Formula, Symmetry, System, Functional, Result
Ca2Mg4Te3S3, C2/m, -, GAM, directionally averaged hole effective mass (harmonic mean) 0.454 m0; mixing enthalpy with respect to P3̄m1 CaMg₂S₃ and P3̄m1 CaMg₂Te₃ 81.14 meV atom⁻¹
B₃As₂Sb, No. 119, 2.5 GPa, PBE0, calculated bandgap energy 2.19 eV